First-principles data

| Crystal | Symmetry | System | Functional | Result |
|---|---|---|---|---|
| (100) Ta₄Pt surface | I4/m | 3.5 Å film | DFT-PBEsol | electron work function 3.77 eV |
| (110) ScAu₂Zn surface | Fm3̄m | 6.9 Å film | DFT-PBEsol | γ_surf 1.19 J m-2 |